{"compound": "AlI3* on Al/Cu-terminated θ-CuAl2(101)", "method": "optB88-vdW//rev-vdW-DF2", "remark": "the same calculation in rev-vdW-DF2 missed its lab check", "energy of adsorption (negative = exothermic) [eV]": -1.97, "E_form (ref. Al(s), HI(g), H2(g)) [eV]": -4.93}
{"compound": "F2 on the bare (110) surface of rutile TiO2", "system": "adsorbed as the whole molecule, 0.87 per square nanometre", "method": "HSE06-D3//r²SCAN+rVV10", "remark": "not checked against measurements; depends on the slab's thickness; at best metastable, as a reacted form is lower in r2SCAN+rVV10", "adsorption energy, defined as E(adsorbate/surface) − E(surface) − E(free adsorbate) [eV]": -0.05}
{"compound": "acetic acid adsorbed on bare 4H-SiC(11-20)", "system": "adsorbed as the whole molecule, 0.93 per square nanometre", "method": "ωB97M-V//r²SCAN+rVV10", "remark": "the same calculation in r2SCAN+rVV10 missed its lab check; at best metastable, as a reacted form is lower in r2SCAN+rVV10", "adsorption energy, defined as E(adsorbate/surface) − E(surface) − E(free adsorbate) [eV]": -2.40}
{"compound": "IrF6 adsorbate on the IrAl(110) slab with mixed Al–Ir termination and a pre-existing adlayer of 3.9 C2H5 units per nm²", "system": "periodic surface cell of 1.02 square nanometres", "method": "rev-vdW-DF2", "remark": "this method missed its lab check on clean surfaces", "energy of adsorption (negative = exothermic) [eV]": -4.78}
{"compound": "SiCl3CH3 adsorbed on the Co/Si termination of CoSi2(110)", "method": "RPBE//rev-vdW-DF2", "remark": "the same calculation in rev-vdW-DF2 missed its lab check", "energy of adsorption (negative = exothermic) [eV]": 0.26, "formation energy relative to CH4(g), SiH4(g), HCl(g) and H2(g) [eV]": -1.70}
{"compound": "SiH3N(C(CH3)(NCH(CH3)2))(CH(CH3)2) adsorbed on the Cu(111) surface", "method": "rev-vdW-DF2", "remark": "this method missed its lab check; a lower, chelated state may have been missed", "energy of adsorption (negative = exothermic) [eV]": -0.90, "formation energy relative to CH4(g), NH3(g), SiH4(g) and H2(g) [eV]": 5.58}
{"compound": "pyridine adsorbed on GaN(0001), with three F for every four top Ga atoms", "system": "adsorbed as the whole molecule, 0.95 per square nanometre", "method": "ωB97M-V//r²SCAN+rVV10", "remark": "not checked against measurements; the slab has an unscreened polarization field; a bond of the surface opens", "adsorption energy, defined as E(adsorbate/surface) − E(surface) − E(free adsorbate) [eV]": -2.11}
{"compound": "HCOOH on CO-precovered Ru(10-15) (8.9 CO/nm²)", "system": "periodic surface cell of 1.35 square nanometres", "method": "RPBE//rev-vdW-DF2", "remark": "the same calculation in rev-vdW-DF2 missed its lab check on clean surfaces; the layer rearranges into a higher form than its reference, and a lower one may exist; the search may have missed a lower arrangement of the layer", "energy of adsorption (negative = exothermic) [eV]": 0.38}
{"compound": "atomic Cl on CH3-precovered (7.5 nm⁻²) Al/Ni-terminated NiAl(110)", "system": "periodic surface cell of 0.94 square nanometres", "method": "r²SCAN+rVV10//rev-vdW-DF2", "remark": "the same calculation in rev-vdW-DF2 missed its lab check on clean surfaces; the layer has a lower arrangement that the search missed", "energy of adsorption (negative = exothermic) [eV]": -3.81, "change in E_ads with respect to the pristine surface (positive = less strongly bound) [eV]": -0.36}
{"compound": "RuCp2 adsorbed on zinc-blende ZnS(110), with one H2S for each top Zn, a third of them split into SH and H", "system": "adsorbed as the whole molecule, 0.82 per square nanometre", "method": "ωB97M-V//r²SCAN+rVV10", "remark": "not checked against measurements; the surface is metastable, as it has a lower form", "adsorption energy, defined as E(adsorbate/surface) − E(surface) − E(free adsorbate) [eV]": -0.78}
{"compound": "chlorine adatom on Si-terminated NiSi2(111) bearing 5.2 preadsorbed chlorine atoms per square nanometre", "system": "periodic surface cell of 1.15 square nanometres", "method": "rev-vdW-DF2", "remark": "this method missed its lab check on clean surfaces", "energy of adsorption (negative = exothermic) [eV]": -3.33, "change in E_ads with respect to the pristine surface (positive = less strongly bound) [eV]": 0.25}
{"compound": "Rh(EtCp)(CO)2 adsorbed on Rh(111) precovered with 7.6 O per nm²", "system": "periodic surface cell of 1.57 square nanometres", "method": "r²SCAN+rVV10//rev-vdW-DF2", "remark": "the same calculation in rev-vdW-DF2 missed its lab check on clean surfaces; the layer rearranges into a higher form than its reference, and a lower one may exist; the layer has a lower arrangement that the search missed; the search may have missed a lower arrangement of the layer; the slab's lower magnetic state isn't used", "energy of adsorption (negative = exothermic) [eV]": -3.03}